Co1 Hf2 In1 (P4/mmm, tetragonal) ((001)-layered antiferromagnetic order) was studied in HISS, where its magnetization M equals 0.00 μB/atom.
Within DFT (PBEsol), Ba2UMnS6 (Fm-3m) (+1% uniaxial strain along [110]) is found to have a magnetization M of 0.50 μB/atom.
As1 Br1 Cl2 Mn3 (Pm, monoclinic) (-1.5% (010) biaxial strain) was studied in r2SCAN meta-GGA, where its magnetization M equals 2.11 μB/atom.
Within v2-sregTM, In3 Pd2 Pt1 Ti3 (P-62m, hexagonal) ([0001] axis strained uniaxially by +3.6%) is found to have a magnetization M of 0.15 μB/atom.
Within WC, Al2 Fe1 Ir2 Pd1 Ti2 (P-4m2, tetragonal) is found to have a magnetization M of 0.07 μB/atom.
AgCrTe2 (R-3m) was studied in DFT-LDA, where its magnetization M equals 0.75 μB/atom.
Within r2SCAN+D3(BJ), Pt2 S10 Sn2 V1 (P-3m1, trigonal) is found to have a magnetization M of 0.07 μB/atom.
CoPt2Cu2 (P-3m1) was studied in v2-sregTM, where its magnetization M equals 0.45 μB/atom.
Fe1 Ga1 In1 (Pmmm, orthorhombic) (ferromagnetic) was studied in DFT (PBEsol), where its magnetization M equals 0.10 μB/atom.
Co1 Mn2 Sn3 (Cmmm, orthorhombic) was studied in TASK, where its magnetization M equals 1.34 μB/atom.
Within optB88-vdW, Co2 Cu1 Sn2 (Pmma, orthorhombic) (+0.8% (100) biaxial strain) is found to have a magnetization M of 0.10 μB/atom.
Within BLYP, Fe5 Si1 (P-62m, hexagonal) (under biaxial strain of +1% in the (0001) plane, other dimensions fixed) is found to have a magnetization M of 1.96 μB/atom.
UCoAl (P-62m) (+2.25% biaxial strain in the (0001) plane) was studied in DFT (PBEsol), where its magnetization M equals 0.35 μB/atom.
Cu2 Dy1 Ga2 (I4/mmm, tetragonal) was studied in PBEsol+SOC, where its magnetization M equals 0.95 μB/atom.
Within r2SCAN meta-GGA, Mn1 Pd1 (P4/mmm, tetragonal) (under 6 GPa) (remark: not the ground state; doubtful: it relaxed to a cell whose proportions differ from the given one's by over 8%) is found to have a magnetization M of 2.28 μB/atom.
Within DFT-LDA, Al5 Co2 Ni2 Rh1 (P4mm, tetragonal) (remark: doubtful) is found to have a magnetization M of 0.00 μB/atom.
Au6 Li1 Mn1 (C2/m, monoclinic) (using the MnAu6Zn cell parameters) was studied in DFT (PBEsol), where its magnetization M equals 0.55 μB/atom.
Within vdW-DF2, Fe4 Re1 V1 (F-43m, cubic) is found to have a magnetization M of 0.76 μB/atom.
Al2 Co1 Mn1 Pd2 Ti2 (P-4m2, tetragonal) was studied in r2SCAN meta-GGA (remark: doubtful), where its magnetization M equals 0.21 μB/atom.
Within HSE06 hybrid DFT, Ag1 Ti1 (Pm-3m, cubic) is found to have a magnetization M of 0.68 μB/atom.
Within DFT (PBEsol), Bi1 Ca2 O6 Ru1 (C2/m, monoclinic) is found to have a magnetization M of 0.28 μB/atom.
Fe1 Ir2 Mo1 (Pmmm, orthorhombic) (using the CrFeIr2 cell parameters) was studied in DFT-LDA, where its magnetization M equals 0.54 μB/atom.
Co1 Ga1 Ni2 (P4/mmm, tetragonal) (-3% (001) biaxial strain) was studied in HSE06 hybrid DFT, where its magnetization M equals 0.66 μB/atom.
Within DFT (PBEsol), Co1 Cr1 Rh1 Se4 (Cm, monoclinic) (magnetic configuration: parallel) is found to have a magnetization M of 0.39 μB/atom.
Within MGGAC, Ba1 Cr1 Cu1 F6 (C2, monoclinic) is found to have a magnetization M of 0.33 μB/atom.
MoAgCl6 (R-3) was studied in BEEF-vdW, where its magnetization M equals 0.12 μB/atom.
Within r2SCAN meta-GGA, Cr1 S2 Sb1 (C2/m, monoclinic) is found to have a magnetization M of 0.00 μB/atom.
Ba1 Cr1 S2 (P4/nmm, tetragonal) (under biaxial strain of +3% in the (001) plane, other dimensions fixed) was studied in r2SCAN+SOC, where its magnetization M equals 1.00 μB/atom.
Within r2SCAN meta-GGA, PbMn2Cl6 (P-31m) (-2% uniaxial strain along [0001]) is found to have a magnetization M of 1.11 μB/atom.
Within r2SCAN+D3(BJ)-ATM, C10H2CuF12O4 (P-1, triclinic) (under 2 GPa) is found to have a magnetization M of 0.03 μB/atom.
Within DFT (PBEsol), Fe4CoNi3 (P4mm) (+2% biaxial strain in the (100) plane) is found to have a magnetization M of 1.67 μB/atom.
Within MS-B86bl, Ti3Cu4 (I4/mmm) is found to have a magnetization M of 0.06 μB/atom.